Computed values

crystal & theory & remark & shortest bond from adsorbate Hf to surface N [Å] & shortest bond from adsorbate Hf to surface Hf [Å] & shortest bond from adsorbate N to surface Hf [Å] & longest Hf-N bond length within the adsorbate [Å] & longest C-N bond length within the adsorbate [Å] \\
\hline
Hf(N(CH3)2)4(NH) adsorbed on Hf/N-terminated HfN(100) & rev-vdW-DF2 & the program warned about an electronic state & 2.33 & 3.27 & 2.09 & 2.55 & 1.47 \\